We ran MS-B86bl on a neutral P interstitial in Y6As2PTe3 (space group P-1) (36-atom cell, from the pure elements) (remark: doubtful: it includes the strain energy of another functional's geometry) and found that its defect formation enthalpy ΔHf is 1.6 eV.

When the (001) surface of Fe3Co4 (space group I4/mmm) (9.8 Å film) is calculated with PBEsol, the average nearest-neighbor distance is 2.367 Å, the film thickness (nucleus to nucleus) is 8.178 Å and the minimum nearest-neighbour distance is 2.334 Å.

When LaPtPdAl2 (space group No. 129) is calculated with optB88-vdW (remark: doubtful: it includes the strain energy of another functional's geometry), the formation enthalpy is -1.1 eV per atom.

We ran r²SCAN on a neutral missing N atom (site 3 of 5) in TaWMo3N5 (space group No. 156) (40-atom cell) and found that its average outward movement of the atoms coordinating the defect site is -0.008 Å and its displacement d_max of the most displaced host atom is 0.118 Å.

When Co5NiB2 (space group No. 31) is calculated with PBEsol+DMFT, the largest long-lived d-shell local moment in the paramagnetic state is 0.516 Bohr magnetons and the max. instantaneous d moment is 1.513 Bohr magnetons.

We ran HSE03 on a (110)-oriented CrPd8 surface (space group No. 139) (11.6 Å film) (remark: not the ground state) and found that its electronic density of states near the Fermi level (within about 0.2 eV) is 0.762 states/eV per atom, its DOS spin polarization near EF is 59.38 % and its maximum local spin moment is 3.561 Bohr magnetons.

We ran PBEsol+D3(BJ) on a (010)-oriented MgCd2STe2 surface (space group No. 8) (4.4 Å film) and found that its EA is 3.1 eV.

When a (100)-oriented HfZrSn2S8 surface (space group No. 119) (4.2 Å film) is calculated with LDA (remark: doubtful: it includes the strain energy of another functional's geometry), the γ_surf is 0.5 J/m2.

We ran MS-B86bl on a neutral Cu antisite on the Te site (next to 2 Co and 2 Cu) in Co3Cu3Te8 (space group No. 166) (28-atom cell) and found that its electronic density of states near the Fermi level (within about 0.4 eV) is 0.411 states/eV per atom.

When VPd3Au12 (space group No. 123) is calculated with r²SCAN+D3(BJ), the electronic density of states near the Fermi level (within about 0.4 eV) is 0.441 states/eV per atom, the DOS spin polarization near EF is 23.63 % and the maximum local spin moment is 2.624 Bohr magnetons.

We ran HSE12 on a (100)-oriented RbCaCl3 surface (space group No. 127) (7.4 Å film) and found that its IP is 8.2 eV.

When an I-on-Cl substitution (site 1 of 2) in Cs2NiBrCl5 (space group No. 107) (20% I) is calculated with HSE06, the calculated width of the largest electronic gap close to EF is 3.061 eV and the calculated HOMO-LUMO energy gap ΔEHL is 2.008 eV.

We ran PET-MAD-S 1.6 (machine-learned potential) on K3F2Br (space group Immm) (remark: without LO-TO splitting) and found that its maximum zone-center phonon frequency (no LO-TO splitting) is 237 cm^-1.

When Pb substituting for Si in Pt2Si (space group I4/mmm) (1 in 8) is calculated with PBEsol, the electronic density of states near the Fermi level (within about 0.4 eV) is 0.269 states/eV per atom.

When the (110) surface of Fe4NiAl5 (space group P4/mmm) (8.1 Å film) is calculated with BEEF-vdW, the magnetization M is 0.5 μB/atom.

We ran HSEsol on a neutral missing O atom (next to 4 Sc) in YSc2O4 (space group No. 63) (42-atom cell) and found that its electronic density of states near the Fermi level (within about 0.4 eV) is 0.151 states/eV per atom.

We ran SevenNet-l3i5 (machine-learned potential) on Mg2Zn6SeS3Te4 (space group No. 42) and found that its compression modulus is 50 GPa.

When BaMnPF (space group No. 129) is calculated with HSE06 (remark: doubtful), the calculated band-gap energy is 0.5 eV.

We ran rVV10 on a Te-on-S substitution in ZrSSe (space group No. 186) (1 in 8) and found that its substitutional energy is 1.5 eV.

We ran PBEsol on spinel Mg2VO4 and found that its average volume per atom is 10 Å^3/atom.

When a (100)-oriented SrAg2GaSi surface (space group No. 107) (4.4 Å film) is calculated with HSE06 (remark: doubtful), the electronic density of states near the Fermi level (within about 0.2 eV) is 0.333 states/eV per atom.

When a (11-20)-oriented CaPtAs surface (space group No. 187) (10.5 Å film) is calculated with PBEsol, the vacuum work function is 4.1 eV.

We ran HSE06 on GaB4P4Sb (space group No. 82) and found that its formation enthalpy is -0.2 eV per atom.

When a (10-10)-oriented Y2ScGa6 surface (space group No. 191) (12.7 Å film) is calculated with LDA (remark: doubtful: it includes the strain energy of another functional's geometry), the γ_surf is 1.4 J/m2.